Computed values

compound & space group & case & theory & remark & result \\
\hline
4H-SiC & P63mc, #186 & zinc dopant on a silicon site (Zn_Si), 4H polytype, charge 0, spin 1, on the hexagonal site of Si, about Cs symmetry, nucleus: Si with 4 C at 1.85 to 1.89 Å, 1.85 Å from the atom with the most spin, mean of 2 alike & HSE06 & - & net spin on the atom (in its Voronoi cell) 0.004 electrons; net s spin on the atom (in its PAW sphere) -0.002 electrons; net p spin on the atom (in its PAW sphere) -0.004 electrons; net d spin on the atom (in its PAW sphere) 0.007 electrons \\
Si & - & boron-aluminum pair (B_Si–Al_Si), charge -1, spin 1/2, about C3v symmetry, nucleus: Si with 4 Si at 2.36 to 2.37 Å, 5.75 Å from the atom with the most spin, mean of 3 alike & PBEsol on HSE06 geometries & probably depends on the cell's size & net spin on the atom (in its Voronoi cell) 0.009 electrons \\
α-quartz SiO2 & - & iron in an interstitial position (Fe_i), charge +2, spin 2, about C1 symmetry, nucleus: Fe with 5 O at 2.00 to 2.31 Å, part of the defect and with the most spin & PBEsol on HSE06 geometries & - & net spin on the atom (in its Voronoi cell) 3.612 electrons \\
baddeleyite-type HfO2 & - & titanium in an interstitial position (Ti_i), charge +1, spin 1/2, about Ci symmetry, nucleus: Hf with 7 O at 2.03 to 2.24 Å, 3.3 Å from the atom with the most spin, mean of 2 alike & DD-PBE0 on HSE06 geometries & - & net spin on the atom (in its Voronoi cell) 0.001 electrons \\